First-principles data

According to r²SCAN+rVV10, NaTlCaBr4 (Imma) has a principal component of the electric field gradient at the calcium site of 1.39 ×10²¹ V/m², a Ca-site field-gradient asymmetry parameter of 0.52, a Ca quadrupolar coupling constant C_Q (absolute value) of 1.37 MHz and a highest zero-field quadrupole resonance frequency of the Ca nuclei of 0.286 MHz.

According to r2SCAN, La2Pd4InAl3 (P-4m2) has a principal component of the electric field gradient at the lanthanum site of 4.94 ×10²¹ V/m², a La-site field-gradient asymmetry parameter of 0.18, a La quadrupolar coupling constant C_Q (absolute value) of 24.6 MHz, a highest zero-field quadrupole resonance frequency of the La nuclei of 5.25 MHz, a principal component of the electric field gradient at the indium site of -1.61 ×10²¹ V/m² and an In-site field-gradient asymmetry parameter of 0.00.